First-principles data

r2SCAN+rVV10 run on Li₂TlAlSe₂S₂ (space group C2) finished: heat of formation = -1.1 eV/atom
DD-r2SCANH run on Cs2CaZn2Se3S (space group Cm), on the lattice of Cs2SrZn2Se3S finished: computed energy gap = 3.7 eV
DFT-PBEsol run on vanadium dioxide(R), +1.5% biaxial strain parallel to (110), zero out-of-plane strain finished: minimum optical phonon frequency ω_min at the Γ point (imaginary modes negative) = -278.3 cm^-1
PBEsol+U run on InFeB₂O₆ (space group R-3) (remark: not the ground state) finished: highest spin moment of any atom = 4.200 μB